Computed values

Within PW91, ordered K0.5Li0.5Te (No. 194) (at 6 gigapascals) (remark: without LO-TO splitting) is found to have a highest optical phonon frequency at Γ of 272 cm-1.
PtCuAl2 (No. 156) was studied in PBEsol (remark: without LO-TO splitting), where its highest optical phonon frequency at Γ equals 365 cm-1.
Fe2Co2PtNi7 (Pmm2) was studied in EAM (force field) (remark: without LO-TO splitting), where its highest optical phonon frequency at Γ equals 309 cm-1.
A nanosheet of NbS2 (under an in-plane biaxial strain of +3%) was studied in GFN1-xTB (tight binding) (remark: without LO-TO splitting), where its highest optical phonon frequency at Γ equals 312 cm-1.
La3AlGe (No. 221) was studied in PBE (remark: without LO-TO splitting), where its highest optical phonon frequency at Γ equals 201 cm-1.
Within r²SCAN, a nanosheet of LaTe3 (at the lattice parameters of ThTe3) (remark: without LO-TO splitting) is found to have a highest optical phonon frequency at Γ of 206 cm-1.
CaMg2As2 (No. 164) was studied in r²SCAN (remark: without LO-TO splitting), where its highest optical phonon frequency at Γ equals 284 cm-1.
GaAlS3 (Cm) was studied in MACE-MPA-0 (machine-learned potential) (remark: without LO-TO splitting), where its highest optical phonon frequency at Γ equals 447 cm-1.
Within PBEsol, O3-NaScO2 (+3% biaxial strain parallel to (0001)) (remark: without LO-TO splitting) is found to have a highest optical phonon frequency at Γ of 500 cm-1.
Within SevenNet-l3i5 (machine-learned potential), ordered Sr0.5Ca0.5PbO3 (No. 44) (remark: without LO-TO splitting) is found to have a highest optical phonon frequency at Γ of 548 cm-1.
Within PET-MAD-S 1.6 (machine-learned potential), Cs4SeS4 (No. 215) (remark: without LO-TO splitting) is found to have a highest optical phonon frequency at Γ of 275 cm-1.
Within SevenNet-0 (machine-learned potential), AlB2-type TiB2 (-3% biaxial strain parallel to (11-20)) (remark: without LO-TO splitting) is found to have a highest optical phonon frequency at Γ of 954 cm-1.